First-principles data

As measured, SbO2 (phase not stated) has a density of 6.64 g/cm³ (artificial, from specific gravity) and a cohesive energy of 4.1853 eV per atom (0 K). β-antimony dioxide was studied in r2SCAN meta-GGA, where its calculated density equals 6.61 g cm⁻³, its E_compound − E_competing phases equals -85 meV per atom and its atomisation energy per atom equals 4.24 eV atom⁻¹.
Within a calculation of effective masses (r2SCAN on HSE06's structure, without spin-orbit coupling), Sr8Bi4Ta3SbO24 in #2 is found to have an average effective mass of holes with the r²SCAN functional of 1.25 m0, an electron effective mass for density of states calculations of 0.52 m0, a smallest principal value of the conduction-band effective mass tensor of 0.41 m0, a maximum directional electron effective mass of 0.65 m0, an interband spacing to the next-higher band at the electron band edge of 0.71 eV and a valence-band DOS effective mass of 2.11 m0.
Within r2SCAN+rVV10, for the best-conducting or the mean polarisation, Zr2Si2AsTe in P4mm is found to have a lowest plasmon energy for the most conductive or the average polarisation of 18.67 eV.
Within DFT (PBEsol), Cd2GeS4 in I-42m is found to have a maximum thickness-shear mode (TSM) coupling k² of 3.7 %, a maximum effective transverse piezoelectric coefficient e31,f of 0.32 C/m² and a (e31,f²/ε)_max of 1.3 GPa.
Within r2SCAN meta-GGA, LiPtH in #123 is found to have a ΔHf of -0.49 eV atom⁻¹.
ZnBr3Cl in #15 was studied in DD-RSH-CAM with spin-orbit coupling, where its calculated electronic band gap equals 3.59 eV.
NaMgP in #189 was studied in r2SCAN meta-GGA, where its net spin moment equals 0.00 μB/atom.
Th2PtH4 in #140 was studied in r2SCAN meta-GGA, where its average volume per atom equals 12.8 Å^3/atom.
Within r2SCAN meta-GGA, CsS2O4 in #14 is found to have a calculated density of 3.03 g cm⁻³, an E_compound − E_competing phases of 35 meV per atom and an atomisation energy per atom of 4.06 eV atom⁻¹.
Ga2BrF in #119 was studied in HSE06+D3, where its ΔHf equals -0.96 eV atom⁻¹.
Experiment gives K2HfF6 (C2/c) a density of 4.76 g/cm³. K2HfF6 in Fm-3m was studied in HSE06 hybrid DFT, where its calculated direct band gap equals 9.03 eV, its calculated density equals 3.70 g cm⁻³ and its E_compound − E_competing phases equals 82 meV per atom.
Within r2SCAN meta-GGA, AcRu2Ga2B in #123 is found to have a net spin moment of 0.00 μB/atom.
Within HSE06 hybrid DFT, AlSeCl in #11 is found to have a calculated direct band gap of 4.20 eV.
Within HSE06 hybrid DFT, potassium metathioborate in #167 is found to have a calculated electronic band gap of 3.72 eV.
Within r2SCAN meta-GGA, Na3MoO4Cl in P-43m is found to have a calculated density of 2.77 g cm⁻³, an E_compound − E_competing phases of 105 meV per atom and an atomisation energy per atom of 4.49 eV atom⁻¹.
Within r2SCAN+rVV10, CsInS2 in #15 is found to have a net spin moment of 0.00 μB/atom.
LiTlCl4 in #82 was studied in r2SCAN+rVV10, where its highest Γ-point phonon frequency without LO–TO splitting equals 358 cm-1, its position of the strongest Raman peak between 120 and 400 cm⁻¹ equals 284 cm-1, its Raman scattering efficiency of the strongest peak in the 120–400 cm⁻¹ range equals 1146.3 10⁻⁹ per cm and steradian, its total Raman scattering efficiency in the 120–400 cm⁻¹ range (excluding LO modes) equals 1517.5 10⁻⁹ per cm and steradian and its area of the most intense Raman band in the 120–400 cm⁻¹ range as a percentage of the full-spectrum area equals 42 %.
NaMgSb in #129 was studied in HSE06 hybrid DFT, where its calculated electronic band gap equals 1.60 eV.
Within r2SCAN meta-GGA, YZn3P3 in #194 is found to have a calculated density of 4.64 g cm⁻³, an E_compound − E_competing phases of -17 meV per atom and an atomisation energy per atom of 3.42 eV atom⁻¹.
Within HSE06 hybrid DFT, Li4TeO5 in #2 is found to have a calculated electronic band gap of 5.06 eV.
calcium metaplumbate in #33 (nonmagnetic calculation) was studied in r2SCAN meta-GGA, where its calculated density equals 7.14 g cm⁻³ and its atomisation energy per atom equals 4.63 eV atom⁻¹.
Within DFT (PBEsol), LaCu2Al3 in #191 is found to have an electron-phonon resistivity at 300 K of 18.0 μΩ·cm.
Rb2PtSe2 in #71 (temperature: 300, bands: hse06, carriers: holes, doping: 19) was studied in r2SCAN's bands fitted to HSE06's (with spin-orbit coupling), where its bandgap of the input band structure (HSE06 with SOC) equals 2.06 eV.
In the lab, CdAs2 (I4122) shows a band gap of 1.0 eV (approximate value, crystalline). cadmium diarsenide in #33 was studied in HSE06+D3, where its calculated electronic band gap equals 1.75 eV.